Simulation summary

With r2SCAN meta-GGA, we obtain for NaCmSiO4 in Pnma a Cm spin moment magnitude (with SOC) of 6.18 μ_B.